Hf2Zn (I4/mmm) by PBEsol → softest optical mode frequency at q = 0 (negative if unstable) 122.4 cm⁻¹